Computed values

isolated Ti adatom on strained Ru(0001) (in-plane εxx = εyy = −1.5%) / r²SCAN+rVV10 / closest Ru separation at the energetically most favourable adsorption site 2.37 Å / adatom height at the lowest-energy site, relative to the outermost atom of the clean surface 1.79 Å / QTAIM (Bader) charge at the minimum-energy site 1.13 e / unsigned Hirshfeld spin moment of the adatom in its ground-state adsorption site 0.00 μ_B / E_hcp − E_fcc -0.372 eV
single Nb adatom on clean RuAl(110) / rev-vdW-DF2 / closest Ru separation at the energetically most favourable adsorption site 2.31 Å / adatom height at the lowest-energy site, relative to the outermost atom of the clean surface 1.73 Å / QTAIM (Bader) charge at the minimum-energy site 0.34 e / unsigned Hirshfeld spin moment of the adatom in its ground-state adsorption site 0.00 μ_B